Relaxed structures from a DFT study of Mg on Al's site at the P core of the 30° Shockley partial in AlP (F-43m)

They can include metastable forms and reference structures, such as a clean host or a free molecule. Learned potentials proposed many of the starting structures, and made any amorphous part.

The defect in the dipole's cell (Al287MgP288, net moment 1 μB), relaxed in r2SCAN:
576
Lattice="20.7067 -18.9869 0.9243 19.6401 18.9869 -0.847 0 0 15.4947" pbc="T T T"
P 12.066 9.08 -0.361
Al 27.742 9.872 -0.306
P 16.602 5.924 -0.199
P 23.321 5.914 -0.169
Al 18.842 6.704 -0.167
Al 25.547 6.704 -0.222
P 18.815 9.072 -0.183
P 25.52 9.068 -0.229
Al 14.318 9.863 -0.248
Al 21.052 9.857 -0.178
P 14.344 12.242 -0.228
Al 16.596 13.027 -0.154
Al 23.282 13.01 -0.175
P 21.16 2.754 -0.087
Al 23.385 3.547 -0.11
Al 16.668 3.557 -0.132
P 21.051 12.223 -0.146
P 16.658 15.401 -0.07
P 23.298 15.37 -0.104
Al 14.712 0.406 0.023
Al 21.279 0.387 0.032
Al 18.913 16.205 -0.047
P 12.564 -0.441 0.093
Al 25.945 -2.764 0.223
Al 12.55 -2.814 0.256
P 28.294 -6.705 0.373
Al 10.363 -6.092 0.43
P 10.403 -3.779 0.423
P 30.558 -3.475 0.367
Al 30.539 -5.876 0.461
P 8.101 -6.765 0.569
Al 5.874 -2.81 0.653
P 5.909 -0.481 0.736
Al 32.831 -2.738 0.784
Al 3.801 0.399 0.906
P 39.796 -0.406 1.021
Al 37.584 0.397 1.077
P 33.013 -0.372 1.156
P 4.111 2.766 1.173
Al 6.396 3.55 1.277
P 6.42 5.934 1.329
Al 33.33 3.627 1.411
P 9.31 -0.617 1.512
P 33.356 5.983 1.45
Al 8.683 6.686 1.507
P 11.032 2.715 1.622
P 31.098 2.925 1.585
Al 28.882 6.763 1.598
P 28.872 9.117 1.613
Al 10.942 9.897 1.554
Al 13.262 3.546 1.723
P 13.219 5.922 1.651
P 26.673 5.928 1.708
Al 15.464 6.706 1.725
P 15.45 9.081 1.7
Al 24.405 9.862 1.717
P 24.401 12.227 1.745
P 17.798 2.761 1.827
P 24.509 2.757 1.832
Al 20.031 3.547 1.839
Al 26.723 3.56 1.767
P 19.967 5.916 1.778
Al 22.2 6.703 1.768
P 22.173 9.071 1.756
Al 17.695 9.865 1.752
P 17.71 12.238 1.785
Al 19.952 13.029 1.801
P 29.026 -0.415 1.895
Al 11.366 0.368 1.941
Al 24.642 0.39 1.945
P 20.003 15.402 1.883
Al 22.246 16.208 1.862
P 15.724 -0.396 2.024
P 22.423 -0.407 1.972
Al 17.943 0.395 1.982
P 18.093 -16.215 2.122
Al 20.334 -15.419 2.09
P 20.328 -3.56 2.102
Al 15.846 -2.765 2.127
Al 22.56 -2.774 2.109
Al 31.088 0.647 2.095
P 20.395 -13.045 2.167
Al 22.641 -12.26 2.181
Al 15.946 -12.231 2.221
P 15.945 -9.866 2.244
P 22.658 -9.883 2.204
Al 18.178 -9.083 2.203
Al 24.903 -9.097 2.249
P 18.153 -6.714 2.184
P 24.893 -6.72 2.219
Al 20.387 -5.93 2.171
P 13.63 -3.567 2.219
P 27.097 -3.556 2.196
Al 29.339 -2.748 2.241
Al 13.673 -5.937 2.26
Al 27.138 -5.931 2.287
Al 9.23 -2.88 2.256
P 29.41 -9.907 2.384
Al 11.471 -9.106 2.372
P 11.455 -6.748 2.4
P 31.668 -6.696 2.427
Al 6.985 -5.955 2.515
Al 33.929 -5.942 2.624
P 6.995 -3.596 2.565
P 33.983 -3.565 2.705
Mg 7.253 0.403 2.651
Al 36.256 -2.786 2.798
P 2.752 -0.405 2.869
Al 0.546 0.399 2.917
P 36.464 -0.417 2.995
Al 34.262 0.378 3.077
P 7.569 2.828 3.214
P 34.401 2.763 3.31
Al 32.243 6.752 3.407
Al 9.818 3.501 3.488
Al 30.016 3.692 3.546
P 9.843 5.894 3.471
P 29.996 6.033 3.529
P 12.075 9.097 3.514
Al 12.075 6.71 3.566
Al 25.552 6.716 3.649
P 25.528 9.082 3.643
Al 14.323 9.875 3.627
Al 27.752 9.888 3.561
P 14.342 12.253 3.649
P 14.405 2.757 3.699
P 27.847 2.765 3.696
Al 16.652 3.543 3.746
P 16.595 5.915 3.677
P 23.327 5.918 3.704
Al 18.837 6.701 3.708
P 18.817 9.073 3.691
Al 21.055 9.863 3.696
P 21.065 12.234 3.728
Al 16.593 13.031 3.723
Al 23.301 13.03 3.697
Al 27.942 0.385 3.846
P 21.164 2.756 3.784
Al 23.386 3.55 3.761
P 16.645 15.404 3.813
P 23.351 15.399 3.772
Al 18.897 16.205 3.83
P 19.09 -0.404 3.912
P 25.736 -0.41 3.913
Al 14.528 0.395 3.925
Al 21.304 0.39 3.899
P 21.437 -16.213 4.021
Al 23.696 -15.427 4.035
Al 19.202 -2.771 4.031
P 12.272 -0.405 4.031
Al 16.988 -15.418 4.073
P 17.044 -13.042 4.143
P 23.758 -13.048 4.119
Al 19.281 -12.251 4.11
P 19.293 -9.877 4.137
Al 21.533 -9.093 4.137
P 21.514 -6.719 4.116
Al 17.033 -5.93 4.122
Al 23.754 -5.936 4.142
P 16.979 -3.562 4.058
P 23.699 -3.565 4.067
Al 12.482 -2.768 4.138
Al 25.936 -2.772 4.103
Al 26.009 -12.258 4.186
P 26.035 -9.876 4.198
Al 14.83 -9.087 4.192
P 14.807 -6.723 4.18
P 28.297 -6.7 4.247
P 30.57 -3.469 4.238
P 12.605 -9.883 4.277
Al 28.286 -9.091 4.298
Al 10.303 -5.906 4.316
Al 30.543 -5.874 4.333
P 10.248 -3.503 4.314
P 8.096 -6.737 4.437
Al 5.946 -2.769 4.566
Al 32.86 -2.765 4.643
P 6.144 -0.429 4.745
Al 3.946 0.388 4.802
Al 31.099 0.648 4.837
P 39.746 -0.406 4.905
P 33.166 -0.422 5.027
Al 37.539 0.4 4.967
P 4.124 2.77 5.04
Al 6.394 3.576 5.103
P 6.423 5.951 5.216
Al 33.348 3.627 5.27
P 33.362 5.983 5.325
Al 8.687 6.694 5.371
Al 10.943 9.901 5.428
P 10.984 2.697 5.511
P 31.13 2.906 5.452
P 13.207 5.904 5.528
Al 28.878 6.77 5.481
P 28.87 9.122 5.486
Al 13.24 3.523 5.608
Al 26.716 3.564 5.621
P 26.67 5.932 5.579
Al 15.455 6.697 5.6
Al 22.201 6.702 5.64
P 15.447 9.073 5.573
P 22.171 9.069 5.629
Al 17.693 9.86 5.625
Al 24.403 9.855 5.59
P 24.393 12.218 5.623
P 17.802 2.76 5.696
P 24.504 2.758 5.703
Al 20.034 3.546 5.71
P 19.968 5.915 5.65
P 17.711 12.234 5.655
Al 19.953 13.028 5.671
P 20.004 15.4 5.749
Al 22.243 16.214 5.72
P 15.738 -0.404 5.83
P 29.17 -0.363 5.774
Al 17.952 0.394 5.822
Al 24.621 0.39 5.834
P 22.409 -0.409 5.857
P 18.082 -16.214 5.997
Al 20.324 -15.416 5.963
P 20.392 -13.042 6.04
Al 20.387 -5.931 6.047
P 13.634 -3.579 6.048
P 20.326 -3.562 5.982
Al 15.848 -2.772 5.981
Al 22.558 -2.776 5.986
Al 11.219 0.381 6.049
Al 22.637 -12.252 6.052
Al 15.951 -12.23 6.094
P 15.947 -9.865 6.122
P 22.659 -9.876 6.077
Al 18.179 -9.083 6.079
Al 24.904 -9.089 6.125
P 18.153 -6.714 6.063
P 24.9 -6.712 6.093
Al 13.678 -5.946 6.115
P 27.117 -3.539 6.068
Al 29.362 -2.715 6.11
Al 11.47 -9.108 6.21
P 11.457 -6.751 6.199
Al 27.146 -5.919 6.161
P 29.412 -9.901 6.259
P 31.667 -6.693 6.303
Al 6.982 -5.992 6.401
Al 9.19 -2.885 6.385
Al 33.926 -5.936 6.506
P 6.977 -3.641 6.481
P 33.971 -3.556 6.599
Al 36.243 -2.776 6.682
P 2.737 -0.396 6.695
Al 7.073 0.405 6.74
Al 0.536 0.406 6.762
P 36.414 -0.402 6.899
Al 34.204 0.429 7.005
P 9.187 -0.577 7.078
P 7.496 2.749 7.067
P 34.396 2.792 7.194
P 9.809 5.87 7.345
Al 32.237 6.76 7.277
Al 9.79 3.474 7.374
Al 30.003 3.636 7.398
P 30.003 5.993 7.393
Al 12.057 6.692 7.439
P 12.066 9.082 7.386
Al 27.744 9.868 7.439
P 16.601 5.923 7.55
Al 25.548 6.704 7.525
P 25.521 9.069 7.518
Al 14.318 9.864 7.499
P 14.344 12.242 7.52
P 14.431 2.759 7.567
P 27.824 2.783 7.562
Al 23.385 3.547 7.637
Al 16.666 3.555 7.615
P 23.321 5.914 7.579
Al 18.842 6.705 7.581
P 18.817 9.074 7.565
Al 21.054 9.861 7.57
P 21.056 12.231 7.603
Al 16.596 13.027 7.594
Al 23.289 13.021 7.571
P 23.308 15.389 7.646
Al 27.988 0.426 7.67
P 21.16 2.754 7.66
P 16.656 15.401 7.678
Al 18.909 16.206 7.702
P 19.055 -0.401 7.789
P 25.777 -0.399 7.767
Al 14.688 0.402 7.776
Al 21.279 0.386 7.777
P 21.436 -16.208 7.889
Al 23.693 -15.416 7.894
P 16.962 -3.558 7.932
P 23.708 -3.56 7.939
Al 19.19 -2.769 7.904
P 12.525 -0.444 7.854
Al 16.99 -15.412 7.953
P 17.046 -13.039 8.019
P 23.754 -13.04 7.989
Al 19.283 -12.25 7.985
P 19.296 -9.877 8.011
Al 21.535 -9.091 8.012
P 21.519 -6.718 7.99
Al 17.024 -5.928 7.996
Al 23.758 -5.932 8.016
Al 12.553 -2.818 8.005
Al 25.946 -2.764 7.97
Al 26.004 -12.252 8.064
P 12.586 -9.863 8.147
P 26.032 -9.872 8.078
Al 14.82 -9.084 8.065
P 14.793 -6.717 8.055
P 28.294 -6.702 8.122
P 30.558 -3.474 8.115
Al 28.285 -9.093 8.174
Al 10.361 -6.077 8.182
Al 30.539 -5.875 8.209
P 10.395 -3.753 8.178
P 8.105 -6.769 8.314
Al 5.887 -2.795 8.426
Al 32.83 -2.738 8.531
P 5.923 -0.417 8.605
Al 3.768 0.423 8.681
P 39.786 -0.405 8.777
Al 37.575 0.399 8.828
P 33.011 -0.372 8.901
P 4.085 2.782 8.918
Al 6.366 3.548 8.991
P 6.418 5.925 9.087
Al 33.33 3.626 9.157
P 33.356 5.982 9.195
P 31.098 2.926 9.331
Al 8.68 6.682 9.253
Al 28.884 6.758 9.343
Al 10.94 9.892 9.302
P 9.25 -0.596 9.355
P 11.028 2.713 9.359
P 13.214 5.917 9.397
P 15.448 9.078 9.448
P 28.875 9.111 9.357
Al 13.266 3.543 9.47
Al 26.723 3.559 9.514
P 19.967 5.915 9.525
P 26.674 5.927 9.455
Al 15.461 6.704 9.473
Al 22.2 6.703 9.515
P 22.172 9.071 9.503
Al 17.693 9.863 9.5
Al 24.404 9.858 9.464
P 17.709 12.237 9.532
P 24.399 12.224 9.492
Al 19.951 13.029 9.549
P 29.026 -0.415 9.643
P 17.799 2.76 9.573
P 24.509 2.757 9.578
Al 20.032 3.547 9.586
P 20.001 15.401 9.631
Al 22.242 16.206 9.611
P 22.424 -0.408 9.717
Al 11.357 0.38 9.714
Al 17.944 0.394 9.725
Al 24.642 0.39 9.692
Al 20.329 -15.416 9.839
P 20.328 -3.561 9.848
P 15.725 -0.4 9.764
Al 31.087 0.647 9.841
P 18.09 -16.214 9.871
P 20.392 -13.042 9.916
Al 22.636 -12.257 9.93
Al 18.178 -9.084 9.949
P 18.154 -6.715 9.93
Al 20.387 -5.931 9.918
P 27.097 -3.556 9.945
Al 15.852 -2.769 9.871
Al 22.561 -2.774 9.856
Al 15.947 -12.232 9.967
P 15.945 -9.867 9.99
P 22.656 -9.881 9.954
Al 24.9 -9.092 10.003
P 24.892 -6.717 9.97
Al 13.679 -5.945 10.005
Al 27.137 -5.931 10.036
P 13.638 -3.575 9.961
Al 9.225 -2.904 10.033
Al 29.339 -2.749 9.989
P 29.407 -9.911 10.134
Al 11.473 -9.112 10.114
P 11.461 -6.754 10.139
P 31.666 -6.7 10.175
Al 6.987 -5.983 10.26
P 7.001 -3.623 10.311
Al 33.927 -5.944 10.372
Al 7.242 0.391 10.388
P 33.979 -3.567 10.453
Al 36.252 -2.787 10.546
P 2.736 -0.406 10.627
P 36.455 -0.417 10.743
Al 0.529 0.403 10.673
Al 34.255 0.379 10.825
P 7.545 2.715 10.914
P 34.399 2.763 11.058
Al 9.827 3.455 11.238
P 9.819 5.854 11.217
Al 32.244 6.749 11.153
Al 30.016 3.691 11.293
P 29.996 6.032 11.277
Al 12.062 6.687 11.314
P 12.065 9.078 11.261
Al 27.755 9.876 11.308
P 14.408 2.753 11.444
P 27.846 2.765 11.443
P 16.595 5.914 11.424
Al 25.552 6.713 11.395
P 18.817 9.073 11.438
P 25.527 9.078 11.39
Al 14.315 9.865 11.374
Al 21.056 9.864 11.443
P 14.337 12.245 11.396
Al 23.305 13.031 11.446
P 21.165 2.756 11.531
Al 16.655 3.543 11.492
Al 23.386 3.549 11.508
P 23.327 5.917 11.45
Al 18.837 6.701 11.455
P 21.068 12.236 11.475
Al 16.588 13.026 11.471
P 23.359 15.406 11.518
Al 21.307 0.389 11.644
Al 27.941 0.385 11.593
P 16.64 15.399 11.559
Al 18.891 16.202 11.578
P 19.093 -0.404 11.654
P 25.735 -0.409 11.66
Al 14.544 0.391 11.669
P 21.431 -16.211 11.771
Al 16.985 -15.416 11.822
Al 23.686 -15.421 11.789
P 16.982 -3.564 11.805
P 23.697 -3.563 11.815
Al 19.204 -2.772 11.777
P 12.294 -0.416 11.769
P 17.041 -13.041 11.892
P 23.752 -13.045 11.87
Al 26.005 -12.264 11.94
Al 19.278 -12.25 11.859
P 19.29 -9.876 11.886
P 26.033 -9.882 11.949
Al 14.831 -9.09 11.939
Al 21.53 -9.092 11.887
P 14.81 -6.726 11.927
P 21.512 -6.719 11.865
Al 17.035 -5.932 11.869
Al 23.752 -5.934 11.891
Al 12.496 -2.781 11.883
Al 25.935 -2.772 11.851
P 12.606 -9.888 12.021
Al 28.284 -9.096 12.048
P 28.296 -6.704 11.995
P 30.569 -3.472 11.986
Al 10.313 -5.931 12.06
Al 30.542 -5.877 12.082
P 10.268 -3.533 12.059
P 8.101 -6.752 12.181
Al 5.965 -2.794 12.295
Al 32.858 -2.766 12.391
P 6.228 -0.421 12.386
Al 3.962 0.383 12.528
Al 31.097 0.648 12.586
P 39.73 -0.409 12.652
Al 37.527 0.401 12.715
P 33.163 -0.423 12.776
P 4.124 2.757 12.784
Al 6.394 3.523 12.863
P 6.43 5.908 12.949
Al 33.346 3.628 13.018
P 33.361 5.984 13.074
Al 8.686 6.677 13.124
P 31.129 2.906 13.201
Al 28.878 6.768 13.23
P 28.87 9.12 13.237
Al 10.94 9.893 13.176
P 10.99 2.682 13.259
P 13.204 5.899 13.276
P 26.669 5.931 13.327
Al 15.453 6.695 13.347
P 15.445 9.071 13.319
Al 24.402 9.851 13.337
P 17.805 2.76 13.443
Al 13.245 3.519 13.355
Al 26.716 3.563 13.369
P 19.969 5.915 13.397
Al 22.201 6.7 13.387
P 22.17 9.067 13.376
Al 17.691 9.858 13.372
P 17.709 12.232 13.402
P 24.393 12.214 13.37
Al 19.951 13.026 13.418
P 29.168 -0.364 13.521
P 24.503 2.758 13.451
Al 20.036 3.547 13.457
P 20.003 15.398 13.493
Al 22.243 16.211 13.47
P 15.754 -0.405 13.572
P 22.408 -0.408 13.605
Al 17.963 0.394 13.566
Al 24.62 0.39 13.582
P 18.079 -16.213 13.746
Al 20.322 -15.415 13.716
P 20.325 -3.561 13.73
Al 15.853 -2.773 13.729
Al 22.556 -2.775 13.735
P 20.388 -13.041 13.789
Al 22.633 -12.253 13.805
Al 15.949 -12.23 13.843
P 22.657 -9.877 13.826
Al 18.177 -9.082 13.828
P 18.151 -6.713 13.812
P 24.898 -6.712 13.84
Al 20.385 -5.93 13.796
P 13.639 -3.583 13.798
P 27.116 -3.54 13.815
Al 11.25 0.361 13.783
P 15.945 -9.864 13.872
Al 24.902 -9.09 13.872
P 11.464 -6.766 13.945
Al 13.681 -5.949 13.863
Al 27.145 -5.92 13.908
Al 29.361 -2.716 13.857
P 29.409 -9.915 14.005
Al 11.473 -9.119 13.957
P 31.665 -6.7 14.05
Al 6.984 -6.004 14.141
Al 9.208 -2.916 14.118
P 6.987 -3.657 14.212
Al 33.924 -5.94 14.253
P 33.969 -3.56 14.346
Al 36.241 -2.778 14.429
P 2.74 -0.399 14.415
Al 0.54 0.404 14.493
Al 7.128 0.38 14.467
P 36.41 -0.404 14.648
P 9.242 -0.613 14.761
Al 34.202 0.429 14.754
P 7.511 2.729 14.822
P 34.395 2.792 14.942
Al 32.237 6.761 15.028
Al 9.803 3.463 15.131
Al 30.002 3.636 15.147
P 9.812 5.862 15.095
P 30.002 5.994 15.143
Al 12.058 6.69 15.189
P 14.435 2.762 15.315
P 27.823 2.784 15.31
Al 27.987 0.426 15.417
P 19.055 -0.4 15.539
P 25.776 -0.399 15.515
P 21.443 -16.211 15.635
Al 16.989 -15.412 15.702
Al 23.705 -15.43 15.657
P 23.758 -13.051 15.733
Al 19.281 -12.25 15.735
P 21.518 -6.718 15.738
Al 17.022 -5.926 15.746
P 16.961 -3.556 15.683
P 23.707 -3.559 15.687
Al 19.189 -2.768 15.653
P 17.045 -13.039 15.768
Al 26.01 -12.267 15.802
P 19.295 -9.877 15.76
P 26.034 -9.883 15.815
Al 14.818 -9.082 15.815
Al 21.534 -9.091 15.761
P 14.791 -6.714 15.807
Al 23.758 -5.932 15.763
P 12.585 -9.862 15.9
Al 28.285 -9.097 15.919
